CHf3N3V [Amm2] by DFT-PBE -> longest V bond length in the first coordination shell 2.303 Å
HfO8TiV2 [P2], biaxially strained by +0.8% in the (001) plane by DFT-PBE -> longest V bond length in the first coordination shell 2.001 Å, ε_⊥ (normal to the (001) plane) -0.980 %
vanadium(V) oxide (V2O5), ultrathin sheet by DFT-PBE (remark: doubtful: the result may have an error that comes from the set-up or the analysis) -> longest V bond length in the first coordination shell 1.869 Å
O8TiVW2 [Immm] by DFT-PBE (remark: not the ground state) -> longest V bond length in the first coordination shell 2.014 Å
O5TaV [P2/m], pressurized to 20 GPa by DFT-PBEsol -> longest V bond length in the first coordination shell 2.006 Å, ΔV/V -12.40 %
NbS8VW2 [Pmm2] by PBE+D3(BJ) -> longest V bond length in the first coordination shell 2.381 Å
Nb2O8TaV [P2/m], uniaxial [100] strain of -2% by DFT-PBE -> longest V bond length in the first coordination shell 2.007 Å, mean transverse strain ε_trans 0.764 %
thortveitite-type zinc pyrovanadate, uniaxial [100] strain of -2.4% by DFT-r2SCAN -> longest V bond length in the first coordination shell 1.764 Å, mean transverse strain ε_trans 0.821 %